[DFT (LDA)] wurtzite GaP(112̄0) surface, slab thickness = 7.7 Å (remark: doubtful: it includes the strain energy of another functional's geometry): surface formation energy = 0.91 J/m2; vs observed: GaP (zinc-blende, F-43m): surface energy 1.9 J/m² ((110) face)
[hybrid DFT (HSE06)] TaNbNi(100) surface in Fddd, slab thickness = 6.3 Å (remark: doubtful: it includes the strain energy of another functional's geometry): surface formation energy = 2.61 J/m2
[MACE-MPA-0 (machine-learned potential)] ZrNb2N in P4/nmm, (101) surface, 9.4 Å film: surface formation energy = 2.27 J/m2
[hybrid DFT (HSE06)] Ti3InAl2 in P4/mmm, (110) surface, 8.1 Å film (remark: doubtful: it includes the strain energy of another functional's geometry): surface formation energy = 1.72 J/m2
[DFT-PBEsol] NiAs-type TiS(112̄0) surface, slab thickness = 14.4 Å: surface formation energy = 1.48 J/m2
[DFT (r2SCAN)] AuAg₄(110) surface in I4/m, slab thickness = 9.1 Å: surface formation energy = 1.09 J/m2
[DFT (r2SCAN)] Ti₄AlSb(110) surface in C2/m, slab thickness = 6.8 Å: surface formation energy = 1.99 J/m2
[SevenNet-0 (machine-learned potential)] Y2ScAg in P4/mmm, (110) surface, 4.9 Å film: surface formation energy = 0.72 J/m2
[hybrid DFT (HSE06)] BaSr₈Ca₄(100) surface in I4/m, slab thickness = 14.8 Å (remark: doubtful: it includes the strain energy of another functional's geometry): surface formation energy = 0.42 J/m2
[DFT-PBEsol] AgBi₃O₄Br₂(110) surface in Amm2, slab thickness = 7.8 Å: surface formation energy = 0.55 J/m2
[PET-OMAD-S (machine-learned potential)] Sc₅SeS₅(100) surface in C2/m, slab thickness = 5.5 Å: surface formation energy = 1.67 J/m2
[vdW-DF-C09] Mg₄ZnGa(110) surface in P4/mmm, slab thickness = 4.6 Å (remark: doubtful: it includes the strain energy of another functional's geometry): surface formation energy = 0.96 J/m2